First-principles data

| compound | space group | theory | formation enthalpy [eV atom⁻¹] | experiment |
|---|---|---|---|---|
| Pb15Zr16GeO48 | #44 | HSE06 | -2.5 | - |
| Ho5AsS4 | #71 | r2SCAN | -2.2 | - |
| SrNb2O6 | Pbcn | r2SCAN | -3.1 | - |
| gamma-MoC | P-6m2 | r2SCAN | -0.2 | formation enthalpy -8.4 kJ/mol (simple hexagonal, 298 K) |